[ωB97M-V/SMD//B3LYP-D4] aqueous cleavage of the Ge-O bond of GeF3-OSiH3 (a cluster model of SiGe's oxide) by H2O2 (keeping its O-O bond), extra explicit waters: 3, etchant: 1 M, mechanism: associative (remark: this method missed its lab check; no saddle was found, so a constrained structure stands in for it): electronic energy of the first transition state (Ge–O bond formation with hydrogen transfer) with respect to the isolated reactants = -22.3 kJ/mol
[rev-vdW-DF2//r2SCAN+rVV10] previously adsorbate-free (110) face of rutile-structure TiO2 loaded with 3.5 HCl per square nanometer, removal of one surface atom as H2O(g), cell area 1.15 nm² (remark: not checked against measurements; a rebuilt layer, which a real surface needn't reach; an upper bound; sensitive to the slab's thickness): energy required for removal at the least strongly held site found, any ligands being taken from the surface = 1.28 eV
[optB88-vdW//rev-vdW-DF2] Ir(CH2CHCH2)2(CH2CHCH)* → Ir(CH2CHCH2)2* + CH2CHCH* on Al/Ir-terminated IrAl(110) (remark: the same calculation in rev-vdW-DF2 missed its lab check): transition-state energy relative to the adsorbed reactant = 0.51 eV
[hybrid DFT (HSE06)] LaB2C2 (P4/mbm), r²SCAN geometry: a-axis ρ₀λ figure of merit in the constant-mean-free-path approximation = 14.5 ×10⁻¹⁶ Ω m², ρ₀λ product along c (constant mean free path approximation) = 24.8 ×10⁻¹⁶ Ω m², resistivity × mean free path (constant MFP, based on direction-averaged conductivity) = 16.9 ×10⁻¹⁶ Ω m²
[PBEsol on r2SCAN geometries] interstitial Ga in amorphous WN, seeded in the largest open-volume sites and relaxed, site-averaged (remark: the same calculation in r2SCAN missed its lab check; a learned potential made the glass; some hops end in hardly any well; the glass settled further at some sites; a lower path may be missing; other atoms move most in some hops; single hops understate the barrier to diffusion): lowest barrier for a single hop = 1.81 eV, formation energy of the saddle-point configuration of the lowest-barrier hop, with μ_Ga = E(bulk Ga) = 2.25 eV
[hybrid DFT (HSE06)] diamond cubic Si (Fd-3m), vacancy of Si next to interstitial H, in its lowest form at each charge: relaxation volume of the defect with charge 0 = -9.6 Å³, lowest (most negative or least positive) strain derivative of the formation energy among defect orientations, (001) biaxial tension, q = 0 = 14 meV/%, largest (most positive or least negative) strain derivative of the formation energy among defect orientations, (001) biaxial tension, q = 0 = 195 meV/%, rate of change of the formation energy with uniaxial-stress tensile strain along [110], q = 0, lowest value over orientations = -13 meV/%, strain derivative of the defect formation energy for uniaxial stress along [110] (tensile strain positive), charge state 0, maximum over defect orientations = 192 meV/%
[optB88-vdW//rev-vdW-DF2] process that consumes TiF4(g) and 3 SiH3CH3(g) to deposit TiSi2(s) and evolve SiF4(g), 3 H2(g) and 3 CH4(g) (remark: this method missed its lab check, putting depositions too far uphill): reaction energy (electronic) = -1.79 eV, free energy change of the reaction at 200 °C, 1 bar of each gas = -2.90 eV, free energy change of the reaction at 300 °C, 1 bar of each gas = -3.15 eV, free energy change of the reaction at 400 °C, 1 bar of each gas = -3.39 eV
[B2GP-PLYP-D3(BJ)//ωB97X-D3(BJ)] gaseous ZrCl2(OMe)2, name: dichlorodimethoxozirconium (remark: not checked against measurements): vertical ionization energy = 10.72 eV, adiabatic ionization potential = 10.08 eV, adiabatic electron affinity (AEA) = 0.35 eV, vertical detachment energy of the anion = 1.60 eV